When hexagonal SrPd2In (space group P63/mmc) (-0.5% uniaxial strain parallel to [11-20]) is calculated with PBEsol, the density of states within about 0.2 eV of the Fermi level is 0.473 states/eV per atom, the energy relative to the unstrained cell is 0.122 meV/atom and the uniaxial stress, positive in tension is -0.375 GPa.
We ran r2SCAN on tetragonal Sr2Cu2CdO2Se2 (space group I4/mmm) (lattice fixed to that of Sr2Cu2ZnO2Se2) and found that its mean distance to the nearest neighbour is 2.363 Å and its mean distance from the Cd site to its 4 nearest neighbours is 2.025 Å.